At the GAM level, In4Ga2Sb3As3 (P-4m2) shows a C44 of 29.91 GPa, an isotropic Poisson ratio (VRH) of 0.233, an empirically estimated Vickers hardness of 3.618 GPa, a longitudinal wave velocity of the polycrystalline aggregate of 3.685 km/s, a polycrystalline shear wave velocity of 2.175 km/s and a ΘD (elastic) of 224.9 K.
According to PET-OMAD-S (machine-learned potential), trigonal BiCdRbBr6 (P312) (on the lattice of CsCdBiBr6) has a C44 of 2.84 GPa, an isotropic Poisson ratio (VRH) of 0.314, a longitudinal wave velocity of the polycrystalline aggregate of 1.870 km/s, a polycrystalline shear wave velocity of 0.974 km/s and a ΘD (elastic) of 94.50 K.
At the PET-OMAD-S (machine-learned potential) level, Ge9Si (I-4) shows a C44 of 50.79 GPa, an isotropic Poisson ratio (VRH) of 0.246, an empirically estimated Vickers hardness of 6.159 GPa, a longitudinal wave velocity of the polycrystalline aggregate of 4.900 km/s, a polycrystalline shear wave velocity of 2.844 km/s and a ΘD (elastic) of 333.1 K.
At the DFT (PBEsol) level, rhombohedral Hg3MgSTe3 (R3m) shows a C44 of 10.38 GPa, an isotropic Poisson ratio (VRH) of 0.368, a longitudinal wave velocity of the polycrystalline aggregate of 2.949 km/s, a polycrystalline shear wave velocity of 1.347 km/s and a ΘD (elastic) of 142.4 K.
At the SevenNet-0 (machine-learned potential) level, tetragonal SnAu5Sb (P4/mmm) shows a C44 of 1.75 GPa, an isotropic Poisson ratio (VRH) of 0.474, a longitudinal wave velocity of the polycrystalline aggregate of 2.608 km/s, a polycrystalline shear wave velocity of 0.577 km/s and a ΘD (elastic) of 70.65 K.
At the EAM (force field) level, Fe4Ni3 (I4/mmm) (remark: doubtful: it relaxed to a cell whose proportions differ from the given one's by over 8%) shows a C44 of 106.1 GPa and an isotropic Poisson ratio (VRH) of 0.345.
According to CHGNet 0.3.0 (machine-learned potential), rhombohedral LuKS2 (R-3m) has a C44 of 17.92 GPa, an isotropic Poisson ratio (VRH) of 0.314, a longitudinal wave velocity of the polycrystalline aggregate of 3.682 km/s, a polycrystalline shear wave velocity of 1.917 km/s and a ΘD (elastic) of 217.7 K.
According to SevenNet-l3i5 (machine-learned potential), tetragonal Al2Rh4MnCr (P4/mmm) has a C44 of 115.5 GPa, an isotropic Poisson ratio (VRH) of 0.379, a longitudinal wave velocity of the polycrystalline aggregate of 5.532 km/s, a polycrystalline shear wave velocity of 2.443 km/s and a ΘD (elastic) of 342.2 K.